First-principles data

When an H atom (of a hydroxyl; nearest O at 0.987 and 1.83 Å; its O has Zn at 1.97 Å (which has 4 O), In at 2.29 Å (6 O), In at 2.50 Å (6 O)) at interstitial H (charge -1; as a hydroxyl; nearest metals Zn at 2.2 Å, Zn at 2.3 Å, In at 2.5 Å, In at 2.6 Å and In at 2.7 Å) in a-InGaZnO₄ obtained at a quenching rate of 270 K ps⁻¹ is calculated with LAK on r²SCAN geometries (remark: such values missed their lab check, which had only other elements; a learned potential made the glass; metals trap two of the electrons, and in HSE06 such forms are almost never as stable as charge +1; includes a lasting rearrangement of the glass), the C_Q(²H) is 0.223 MHz and the EFG asymmetry parameter η is 0.04.